With HSE06 hybrid DFT, we obtain for monoclinic Cu2ZnIn2Se3S2 [Cm, No. 8] a mean atomic volume of 23 Å³ per atom.
Calculations on CsKTe [F-43m] with GGA-PBEsol yield a bulk modulus K of 13 GPa.
Calculations on tetragonal Cs2NbOCl5 [I4mm, No. 107] with r2SCAN meta-GGA yield a lattice parameter along the a axis of 7.139 angstrom, a unit-cell parameter c of 10.78 angstrom, a mass density of 3.337 g/cm3 and an average distance from each atom to its closest neighbor of 2.550 angstrom.
Calculations on trigonal ordered GeS0.5SeTe0.5 [P3m1, No. 156] with HSE06 hybrid DFT yield a mean density of states in a window of roughly ±0.2 eV centred on E_F of 0.253 states/eV per atom.